Computed values

According to r2SCAN meta-GGA, CsCl-type NiAl(110) with one Ni adatom per surface cell (surface cell area 93 Å²) (remark: not checked against measurements) has a fraction of reflected electrons that keep their in-plane wavevector of 0.86 and a fraction of electrons reflected into another band of 0.07.